Calculated properties

Y4Si12O5 [P-3m1] | r2SCAN | density ρ: 3.46 g/cm³ | ΔE vs. competing phases: 32 meV per atom | cohesive energy (E_coh): 5.70 eV atom⁻¹
RuC [#216] | r2SCAN+rVV10 | density ρ: 8.12 g/cm³ | cohesive energy (E_coh): 6.82 eV atom⁻¹
ReOsB4 [Pmm2] | r2SCAN | density ρ: 12.72 g/cm³ | ΔE vs. competing phases: 68 meV per atom | cohesive energy (E_coh): 6.99 eV atom⁻¹ | N(EF): 0.19 per eV per atom
CdO₂ [#58] | r2SCAN | density ρ: 6.30 g/cm³ | ΔE vs. competing phases: 194 meV per atom | cohesive energy (E_coh): 2.90 eV atom⁻¹
Ca₄Dy₂NiAl₂O₁₁ [#12], non-spin-polarized | r2SCAN | density ρ: 5.56 g/cm³
Sr₅BiS₂F₉ [#99] | r2SCAN+rVV10 | density ρ: 4.84 g/cm³ | ΔE vs. competing phases: 37 meV per atom | cohesive energy (E_coh): 5.12 eV atom⁻¹
Li2Rh [I4/mcm] | r2SCAN | density ρ: 3.97 g/cm³ | ΔE vs. competing phases: 100 meV per atom | cohesive energy (E_coh): 2.92 eV atom⁻¹ | N(EF): 0.25 per eV per atom
K₄RuGe [#129] | r2SCAN | density ρ: 1.76 g/cm³ | cohesive energy (E_coh): 2.32 eV atom⁻¹ | N(EF): 0.67 per eV per atom
CsKSn₂O₃ [#166] | r2SCAN+rVV10 | density ρ: 4.68 g/cm³ | ΔE vs. competing phases: 42 meV per atom | cohesive energy (E_coh): 4.05 eV atom⁻¹
PbTeO₃ [#14] | r2SCAN | density ρ: 6.87 g/cm³ | ΔE vs. competing phases: 36 meV per atom | cohesive energy (E_coh): 3.90 eV atom⁻¹; vs lab value: PbTeO3 (plumbotellurite, α, orthorhombic): density 7.2 g/cm³
Mn₂FeCo₃AlSi [#25] | r2SCAN | density ρ: 7.26 g/cm³ | ΔE vs. competing phases: 60 meV per atom | cohesive energy (E_coh): 4.53 eV atom⁻¹ | N(EF): 0.50 per eV per atom
rutile HfO2 [P42/mnm] | r2SCAN | density ρ: 9.27 g/cm³ | ΔE vs. competing phases: 41 meV per atom | cohesive energy (E_coh): 7.78 eV atom⁻¹; vs lab value: HfO2 (phase not stated): density 10.108 g/cm³ (X-ray diffraction), cohesive energy 7.815 eV per atom (heats of formation)
CrSnRuO₆ [#102] | r2SCAN+U | density ρ: 6.22 g/cm³ | ΔE vs. competing phases: 39 meV per atom
Sr₂Mg(BO₃)₂ [#166] | r2SCAN+rVV10 | density ρ: 4.31 g/cm³ | cohesive energy (E_coh): 6.29 eV atom⁻¹
BiInS₂ [#122] | r2SCAN+rVV10 | density ρ: 5.32 g/cm³ | ΔE vs. competing phases: 198 meV per atom | cohesive energy (E_coh): 3.22 eV atom⁻¹ | N(EF): 0.02 per eV per atom
V₂GaAl₅ [#123] | r2SCAN | density ρ: 4.41 g/cm³ | ΔE vs. competing phases: 1 meV per atom | cohesive energy (E_coh): 4.09 eV atom⁻¹ | N(EF): 0.15 per eV per atom
RhPO4 [Imma] | r2SCAN | density ρ: 4.48 g/cm³ | ΔE vs. competing phases: -28 meV per atom | cohesive energy (E_coh): 5.09 eV atom⁻¹
SrPb₃Dy₂Ta₂O₁₂ [#4] | r2SCAN | density ρ: 9.09 g/cm³ | ΔE vs. competing phases: 29 meV per atom
BiTiF₇ [#4] | r2SCAN | density ρ: 4.83 g/cm³ | ΔE vs. competing phases: -32 meV per atom | cohesive energy (E_coh): 4.66 eV atom⁻¹
Be₄TeSe₃ [#215] | r2SCAN | density ρ: 4.49 g/cm³ | ΔE vs. competing phases: 34 meV per atom | cohesive energy (E_coh): 3.92 eV atom⁻¹
Co₅CdIn₁₀ [#10] | r2SCAN | density ρ: 8.18 g/cm³ | ΔE vs. competing phases: 46 meV per atom | cohesive energy (E_coh): 3.01 eV atom⁻¹
InZr₄N₃ [#194] | r2SCAN | density ρ: 7.36 g/cm³ | ΔE vs. competing phases: -3 meV per atom | cohesive energy (E_coh): 6.53 eV atom⁻¹ | N(EF): 0.25 per eV per atom
Y₃Sc₄Se₈ [#166] | r2SCAN | density ρ: 5.15 g/cm³ | ΔE vs. competing phases: 13 meV per atom | cohesive energy (E_coh): 5.24 eV atom⁻¹ | N(EF): 0.44 per eV per atom
Ta₃W₂B [#63] | r2SCAN | density ρ: 17.01 g/cm³ | ΔE vs. competing phases: 31 meV per atom | cohesive energy (E_coh): 8.01 eV atom⁻¹ | N(EF): 0.52 per eV per atom